Simulation summary

CuSnSbSe3 (space group Pmn21) / r2SCAN / net magnetic moment 0.00 μB/atom
KCaP (potassium calcium phosphide) (space group P63/mmc) / r2SCAN / net magnetic moment 0.00 μB/atom
Ge4Te3I2 (space group Cm) / optB88-vdW / net magnetic moment 0.00 μB/atom
Na5MgSnSb (sodium magnesium tin antimonide) (space group P-6m2) / r2SCAN+rVV10 / net magnetic moment 0.00 μB/atom
Mg3PbSe (space group P-4m2) / r2SCAN+rVV10 / net magnetic moment 0.00 μB/atom
intermetallic LuZn2Al2 (space group I4/mmm) / r2SCAN / net magnetic moment 0.00 μB/atom
CsTeO2F (space group Cm) / r2SCAN / net magnetic moment 0.00 μB/atom
InAlSiS4 (space group Fdd2) / r2SCAN / net magnetic moment 0.00 μB/atom
Cs2Nb2OSe5 (space group P21) / r2SCAN+rVV10 / net magnetic moment 0.00 μB/atom
Zr3C2 (zirconium carbide) (space group P-3m1) / r2SCAN / net magnetic moment 0.00 μB/atom
NaBaOI (space group P4/nmm) / rev-vdW-DF2 / net magnetic moment 0.00 μB/atom
AgIrO3 (silver iridium oxide) (space group Cmcm) / r2SCAN (remark: the magnetic order is undecided) / net magnetic moment 0.00 μB/atom
CsRbAuF (cesium rubidium gold fluoride) (space group Cmcm) / r2SCAN+rVV10 / net magnetic moment 0.00 μB/atom
BaAl3Ge (barium aluminum germanide) (space group I4mm) / r2SCAN / net magnetic moment 0.00 μB/atom
NbCoSi (niobium cobalt silicide) (space group Pnma) / r2SCAN / net magnetic moment 0.00 μB/atom
Sc2W2AlC2N (space group P63/mmc) / r2SCAN / net magnetic moment 0.00 μB/atom
CuTa2Se4 (copper tantalum selenide) (space group Pm) / PBE / net magnetic moment 0.00 μB/atom
CeTiO4 (cerium titanium oxide) (space group P21/c) / r2SCAN / net magnetic moment 0.00 μB/atom
intermetallic LuNiCd7 (space group Cmcm) / r2SCAN / net magnetic moment 0.00 μB/atom
CsSnBr3 (cesium tin bromide) (space group Cmcm) / r2SCAN+rVV10 / net magnetic moment 0.00 μB/atom
ReCoC (space group P63mc) / r2SCAN / net magnetic moment 0.61 μB/atom
AcSn2 (space group Cmcm) / PBE / net magnetic moment 0.00 μB/atom
CsTaB2O6 (space group Cm) / PBE0 / net magnetic moment 0.00 μB/atom
CdSnTeO6 (space group P312) / HSE06 / net magnetic moment 0.00 μB/atom